tBuNH2 adsorbed on bare W(110), molecularly adsorbed at 0.88 per nm²
functional: rev-vdW-DF2
min. d(N–W), adsorbate N to surface W: 2.32 Å